Simulation summary

At the MS2 level, Nb3B4 (Immm) (+1.6% biaxial strain in the (010) plane) shows a theoretical VBM–CBM gap of 0.00 eV. Measurements on unstrained Nb3B4 (Immm) find a band gap of 0 eV (metallic, no gap). According to HSE06, Au2ZnSiSe4 (Pmn21) (-1% uniaxial strain along [001]) has a theoretical VBM–CBM gap of 1.79 eV. According to PBEsol+DMFT, MnCo₃Ga₂ (P3̄m1, no. 164) (at 1.5 GPa) has a theoretical VBM–CBM gap of 0.00 eV. According to HSE06, SnGe2SeTe2 (Immm) has a theoretical VBM–CBM gap of 0.38 eV. At the r2SCAN level, Sr₂Pd₃O₅ (Cmmm, no. 65) (at 15 GPa) shows a theoretical VBM–CBM gap of 0.00 eV. According to r2SCAN+rVV10, BiAs₂InSe₂Te₄ (Pm, no. 6) (+3% biaxial strain in the (001) plane, other dimensions held) has a theoretical VBM–CBM gap of 0.37 eV. At the r2SCAN0 level, AlGaS₂ (Cm, no. 8) shows a theoretical VBM–CBM gap of 3.33 eV. According to PBEsol+D3, Xe (Fm-3m) has a theoretical VBM–CBM gap of 6.06 eV. In the lab, Xe (solid) shows a band gap of 9.28 eV (Wannier exciton series limit, exciton absorption spectra). At the evGW0@r2SCAN level, Ga₄AlP₂As₃ (Imm2, no. 44) shows a theoretical VBM–CBM gap of 2.02 eV. According to PBEsol, Cd₄AsSe₂I (Aem2, no. 39) has a theoretical VBM–CBM gap of 0.00 eV. According to HSE06+D3, C₄Br₂F₆Te (C2/c, no. 15) (at 4.5 GPa) has a theoretical VBM–CBM gap of 3.29 eV. According to r2SCAN+rVV10, NiSeBr (C2/m, no. 12) (remark: doubtful: the gap is so narrow that the bands may be crossed or inverted) has a theoretical VBM–CBM gap of 0.12 eV.